Calculated properties

Crystal; Case; Functional; Remark; net number of Ru atoms deposited per unit area per cycle at 100 °C [atoms/nm²]; net number of Ru atoms deposited per unit area per cycle at 200 °C [atoms/nm²]; net number of Ru atoms deposited per unit area per cycle at 300 °C [atoms/nm²]; net number of Ru atoms deposited per unit area per cycle at 400 °C [atoms/nm²]
thermal ALD of Ru on Ru(10-11) from Ru(dmpd)2, then O2, then H2; doses: 10 Pa for 2 s then 100 Pa for 10 s then 100 Pa for 10 s, with 5 s purges, dmpd: 2,4-dimethylpentadienyl; a mean-field microkinetic model on rev-vdW-DF2 (worse than guessing on published processes); "this model missed its lab check; the model has no sink for the precursor's carbon, so any that stays limits growth; saturation is unsure, as dense layers rebuild the surface; self-limited growth"; 1.4; 1.0; 0.69; 0.71